Calculated properties

clean NiSi(010) (Pnma setting, b the shortest axis), surface Si atom (bonded to 4 Ni and Si, and to N of the adsorbate; 0.1 Å above the adsorbate-free surface's top heavy atom) beside intact adsorbed SiH2(NEt2)2, coverage 0.44 × 10¹⁴ cm⁻² by r²SCAN+rVV10 (remark: the thin slab distorts; the surface is metastable, as it has a lower form) -> shortest bond length Si-Ni 2.31 Å, longest bond length Si-Ni 2.63 Å, bond length Si-Si 2.47 Å, bond length Si-N (to the adsorbate) 1.95 Å